Computed values

Within r²SCAN, the P–N complex (P_Si–N_O) in hafnon (HfSiO₄) (charge -2, Cs symmetry) is found to have a bond length P-N (at the defect) of 1.564 Å and a net spin moment of 0 μB.
monoclinic (P21/c) Hf₀.₅Zr₀.₅O₂ with La on 3.12% of cation sites and F on 1.56% of anion sites (stress-free, one quasi-random Zr16Hf15LaO63F cell) was studied in GGA-PBEsol, where its mean static permittivity (at fixed strain) equals 19.7, its lowest principal static permittivity (at fixed strain) equals 16.2, its middle principal static permittivity (at fixed strain) equals 20.6 and its highest principal static permittivity (at fixed strain) equals 22.4.
A neutral Sb atom on Si's site in clean Si(001)-2x1 with its in-plane lattice constant changed by +1.5% (2.44 nm² cell) was studied in r²SCAN+rVV10, where its mean length of the Sb atom's bonds to the host (in the top atomic layer) equals 2.63 Å, its mean length of the Sb atom's bonds to the host (in the second atomic layer) equals 2.61 Å, its mean length of the Sb atom's bonds to the host (in the third atomic layer (between the dimer rows)) equals 2.61 Å, its mean length of the Sb atom's bonds to the host (in the third atomic layer (under a dimer row)) equals 2.79 Å, its mean length of the Sb atom's bonds to the host (in the fourth atomic layer (between the dimer rows)) equals 2.60 Å and its mean length of the Sb atom's bonds to the host (in the fourth atomic layer (under a dimer row)) equals 2.58 Å.
transition state 1 of the aqueous Si(NH₂)₂F-NHSiH₃ + HCl reaction (Si-N cleavage, silicon nitride cluster model) (3 further explicit waters, etchant at 1 mol/L, its parts already together, associative path; at this point: Si-O forms) was studied in ωB97M-V/SMD//B3LYP-D4, where its Si-N Wiberg bond order (bond to the leaving group) equals 0.82, its intrinsic atomic orbital charge on the central Si equals 1.87 e, its intrinsic atomic orbital charge on the leaving N equals -1.20 e and its Si-O Wiberg bond order (forming bond) equals 0.12.
Within r²SCAN ΔSCF on r²SCAN+rVV10 geometries, a C atom (bonded to 2 C and 2 Co) of intact adsorbed dicobalt hexacarbonyl tert-butylacetylene on Ir(111) with one fcc-bound O atom per four top-layer Ir atoms (2×2 periodicity) (coverage 0.98 per nm²) (remark: not checked against measurements; at best metastable, as a reacted form is lower) is found to have a core-level C 1s binding-energy shift (relative to C bonded to 2 C and 2 Co in gaseous CCTBA, after adding the adsorbate-free surface's work function) of -0.62 eV, an initial-state part of the C 1s shift (relative to C bonded to 2 C and 2 Co in gaseous CCTBA, after adding the adsorbate-free surface's work function) of 1.36 eV and a final-state (screening) part of the C 1s shift (relative to C bonded to 2 C and 2 Co in gaseous CCTBA, after adding the adsorbate-free surface's work function) of -1.98 eV.
The metal atom (of those within 4 Å) whose 1s level changes most at interstitial H (charge +1) in low-density a-InGaZnO₄ (ρ = 4.75 g/cm³) was studied in LAK ΔSCF on r²SCAN geometries (remark: not checked against measurements; a learned potential made the glass; without the cell's charged background, about 0.2 eV higher per unit of positive charge; some sites include a lasting rearrangement of the glass), where its core-level In 3d binding-energy shift (relative to its element's mean in the defect-free film, mean over the 7 sites where it's bonded to 5 O) equals 0.39 eV and its core-level In 3d binding-energy shift (relative to its element's mean in the defect-free film, mean over the 3 sites where it's bonded to 6 O) equals 0.40 eV.
Within ωB97X-D3(BJ), gaseous MoO(OH)⁻ (triplet, anion of: hydroxooxomolybdenum) is found to have a Hirshfeld charge on the Mo atom of -0.15 e, a Hirshfeld charge on the lone O on the central Mo of -0.51 e, a Hirshfeld charge on the hydroxo ligand of -0.34 e, a Hirshfeld spin population on the Mo atom of 2.02, a Hirshfeld spin population on the lone O on the central Mo of -0.04 and a Hirshfeld spin population on the hydroxo ligand of 0.02.
Within ωB97M-V//ωB97X-D3(BJ), the gas-phase dissociation SbOF3⁻ → SbOF2 + F⁻ (remark: not checked against measurements; unsure, as CCSD(T) disagrees) is found to have a dissociation energy at 0 K of 3.14 eV.